| crystal | symmetry | case | method | remark | result |
|---|---|---|---|---|---|
| (11-20) SrUO4 surface | R-3m | film 7.8 angstroms in thickness | PBEsol+U | - | ionization potential 4.79 eV |
| Ga2AlAsTe3 | Cm | (010) surface, 10.2 Å film | HSE03 | - | electron affinity 4.06 eV |
| ZrNbB2 | C2 | substitutional carbon impurity at the boron site (9-fold site), 1 of 14 replaced | r2SCAN meta-GGA | - | lattice constant a 3.404 Å; lattice constant b 9.166 Å; lattice constant c 3.167 Å; mean distance from the doped site to its 2 nearest neighbours 1.790 Å; change in volume per atom -0.809 % |
| CuNi5Se8 | F-43m | substitutional tin impurity at the nickel site (4-fold site), 20% Sn doping | r2SCAN meta-GGA | - | density of states within about 0.4 eV of the Fermi level 0.600 states/eV per atom |
| (100) Y3GeC surface | Cmcm | film 3.7 angstroms in thickness | HSE06 hybrid DFT | - | calculated band gap 0.00 eV |
| (110) MnFe2Co surface | Pmm2 | film 10.2 angstroms in thickness | HSE06 hybrid DFT | - | density of states within about 0.2 eV of the Fermi level 0.258 states/eV per atom; largest spin moment on one atom 4.111 μB |
| Sn3InGe11C3 | P1 | small pair separation | HSE03 | doubtful: it includes the strain energy of another functional's geometry | interaction energy of the pair (negative for attraction) -0.530 eV |
| AgCu | R-3m | substitutional nickel impurity at the copper site (site 2 of 3), 6.67% Ni doping | r2SCAN meta-GGA | - | density of states within about 0.4 eV of the Fermi level 0.306 states/eV per atom |
| TiV2Se6 | - | neutral selenium-site vacancy (next to 2 Ti and 1 V) in a sheet, pure-element reservoirs, 27-atom supercell | SevenNet-0 (machine-learned potential) | - | formation energy 1.08 eV |
| GaAl7N7As | Pm | neutral aluminum-site vacancy (site 1 of 7), pure-element reservoirs, 32-atom supercell | HSE06 hybrid DFT | doubtful: it includes the strain energy of another functional's geometry | formation energy 7.29 eV |
| (100) BeZnSe2 surface | Pmn21 | film 9.5 angstroms in thickness | HSEsol | - | electron affinity 3.22 eV |
| Hf2IrAl3 | R-3m | - | mTASK | - | density of states within about 0.4 eV of the Fermi level 0.480 states/eV per atom |